* 2H-NbS2 [P63/mmc], (0001) surface: RPBE adsorption energy of H by RPBE -0.05 eV
* triclinic W2O5 [P-1]: r2SCAN density 9.14 g/cm³, energy above competing phases 33 meV/atom, cohesive energy 6.52 eV/atom, states at Fermi level 0.18 per eV per atom
* tetragonal Ba2Sr2ZnSc2HfO8Te2 [I-4m2]: r2SCAN density 6.05 g/cm³, energy above competing phases 28 meV/atom, cohesive energy 5.88 eV/atom
* In5Bi3O [I4/mcm], (301) surface: r2SCAN+rVV10 surface energy 0.49 J/m²
* triclinic EuAg7GaSn3Te4Se8 [P1]: HSE06 calculated band gap 0.78 eV
* Bi2O3 [P21/m]: r2SCAN+D4 density 9.31 g/cm³; vs experimental value: Bi2O3 (α (bismite), P21/c): density = 9.371 g/cm³ (298 K, X-ray density)
* cubic ordered TlBr0.25Cl0.75 [Im-3m]: G0W0@r2SCAN (with r2SCAN's spin-orbit coupling added) calculated least direct gap by G0W0 with spin-orbit coupling 2.86 eV, calculated excess of the least direct gap over the band gap by G0W0 with spin-orbit coupling 0.00 eV
* (1 0 0)-oriented cubic CeIr3B surface [Pm-3m]: PET-MAD adsorption energy of whole N2 by a learned potential, which relaxed the structures -1.30 eV
* Nb7Mo2O9 [P4/mmm]: r2SCAN magnetic moment 0.00 μB per atom
* hexagonal ordered Mg0.625Hg0.375 [P63/mcm]: r2SCAN shear modulus 24 GPa, Young's modulus 61 GPa
* (1 2 1)-oriented tetragonal TiCu4 surface [I4/m], slab: large: the study of adsorption in BEEF-vdW (on RPBE's structures) spread of the adsorption energy of Cl over BEEF-vdW's ensemble 0.16 eV, spread of the adsorption energy of OH over BEEF-vdW's ensemble 0.19 eV, spread of the adsorption energy of Cl less that of OH over BEEF-vdW's ensemble 0.08 eV
* zinc-blende GaAs [F-43m]: r2SCAN+rVV10 formation energy -0.44 eV per atom; vs experimental value: formation enthalpy = -17 kcal/mol, or -0.369 eV/atom (298 K)
* BaMg2Bi2 [P-3m1], (01-12) surface: r2SCAN surface energy 0.51 J/m²
* orthorhombic PtRuP8F24 [Cmm2]: HSE06+D3 calculated band gap 2.16 eV
* trigonal SrZn15S16 [P3m1]: r2SCANh density 4.02 g/cm³, energy above competing phases 65 meV/atom
* Nb35WN18 [Cm], (10-1) surface: r2SCAN surface energy 2.87 J/m²